Calculated properties

transition-state theory on rev-vdW-DF2//r2SCAN+rVV10 (no better than guessing on published processes) run on bare Ru(0001) versus methylated amorphous SiO₂ (a model of SiOCH), with 2.8 Si-CH₃ and 1.4 OH per nm², initial uptake of (ethylcyclopentadienyl)(pyrrolyl)ruthenium after the inhibitor bis(dimethylamino)dimethylsilane (100 Pa; a layer with a one-molecule gap in each cell wherever it stays, which leaves SiOCH with none), precursor at 10 Pa (remark: this method missed its lab check on sticking probabilities; first steps on ideal surfaces, not a film's selectivity; one patch of a glass that a learned potential made; the slab may have a lower form; this approach missed its lab check on selectivity; uptake on Ru(0001) is rough) finished: log10 of the relative uptake rate on Ru(0001) versus SiOCH at 250 °C = 5.4, log10 of the relative uptake rate on Ru(0001) versus SiOCH at 350 °C = 3.9